HfNb5MoN7 (I4mm) was studied in DFT-PBEsol, where its electronic DOS in a window of about ±0.4 eV centered on the Fermi energy equals 0.397 states/eV per atom.

Within DFT-r2SCAN, orthorhombic perovskite LaMnO3 is found to have an electronic DOS in a window of about ±0.4 eV centered on the Fermi energy of 0.112 states/eV per atom, a spin polarization P close to the Fermi level of 99.91 % and a largest local spin magnetic moment μ_spin of 3.763 Bohr magnetons. Experiment gives it an ordered moment of 3.7 μB (orthorhombic, for Mn, 4.2 K).

BCCr4 (P4/mbm, no. 127) was studied in vdW-DF2, where its electronic DOS in a window of about ±0.4 eV centered on the Fermi energy equals 0.852 states/eV per atom.

Within DFT (LDA), GeMg2 (Pnma, no. 62) (under biaxial strain of +1.6% in the (001) plane, other dimensions fixed) is found to have an electronic DOS in a window of about ±0.4 eV centered on the Fermi energy of 0.208 states/eV per atom, an energy relative to the unstrained structure of 4.132 meV per atom and an avg. in-plane stress (+ = tension) of 2.019 GPa.

Within HSE12s, Au3Co2Cu5Fe2 (Cm, no. 8) (under biaxial strain of -1.5% in the (001) plane, other dimensions fixed) is found to have an electronic DOS in a window of about ±0.4 eV centered on the Fermi energy of 0.234 states/eV per atom, a spin polarization P close to the Fermi level of -8.81 % and a largest local spin magnetic moment μ_spin of 3.497 Bohr magnetons.

GeO2Zn (P4mm, no. 99) was studied in r²SCAN+rVV10, where its electronic DOS in a window of about ±0.4 eV centered on the Fermi energy equals 0.128 states/eV per atom.

Within DFT-r2SCAN, Nb4CoNi3Si4 (Pm) is found to have an electronic DOS in a window of about ±0.4 eV centered on the Fermi energy of 0.576 states/eV per atom.

Ag8In3Sn (R3m) was studied in optPBE-vdW, where its electronic DOS in a window of about ±0.4 eV centered on the Fermi energy equals 0.379 states/eV per atom.